First-principles data

| Compound | System | Method | Remark | log10 uptake rate on Ru(0001) minus log10 uptake rate on TiO₂ at 250 °C | log10 uptake rate on Ru(0001) minus log10 uptake rate on TiO₂ at 350 °C |
|---|---|---|---|---|---|
| bare ruthenium(0001) versus amorphous TiO₂, OH coverage 4.1 nm⁻² | initial uptake of bis(ethylcyclopentadienyl)ruthenium after the inhibitor butanal (100 Pa; a layer with a one-molecule gap in each cell wherever it stays), precursor at 10 Pa | transition-state theory on r²SCAN+rVV10 (no better than guessing on published processes) | this method missed its lab check on sticking probabilities; first steps on ideal surfaces, not a film's selectivity; one patch of a glass that a learned potential made; this approach missed its lab check on selectivity; uptake on Ru(0001) may be too high; uptake on TiO2 is rough | 11.3 | 9.8 |